Calculations on Li<sub>4</sub>CdN<sub>2</sub> (space group R3m, no. 160) with derived from G0W0 from r²SCAN (with r²SCAN's spin-orbit coupling added) yield a calculated mismatch between 2.3 eV and the gap by G0W0 with spin-orbit coupling of 0.33 eV.